{"compound": "hafnium tantalum telluride (HfTaTe4)", "space_group": "P2/m, #10", "system": "ultrathin sheet, 2 ML", "method": "PBE+D3(BJ)", "mean density of states in a window of roughly ±0.2 eV centred on EF [states/eV per atom]": 0.516}
{"compound": "alpha-Bi2Pd(010)", "system": "8.5-Å-thick slab", "method": "DFT (PBE)", "mean density of states in a window of roughly ±0.2 eV centred on EF [states/eV per atom]": 0.489}